Simulation summary

At the GW (G0W0@LDA) level, AlAs (under biaxial strain of -0.75% in the (001) plane) shows a computed smallest valence-to-conduction band gap at the same k-point of 2.345 eV. Experiment gives unstrained AlAs (cubic, F-43m) a smallest direct gap of 2.95 eV.
According to DFT (PBEsol), a two-dimensional crystal of ZrMoSe2Te2 has a density of electronic states g(E) within roughly 0.2 eV on either side of the Fermi level of 0.633 states/eV per atom.
At the WC+SOC level, L12 PdCu3 (Pm-3m, #221) (under biaxial strain of -2% in the (001) plane) (remark: doubtful) shows an average electron speed at the Fermi level of 7.025 10⁵ m/s.
According to LAK, IrCuAl2 (P4/mmm, #123) (pressure: 8 GPa) has an atomic volume of 12.8 A^3/atom.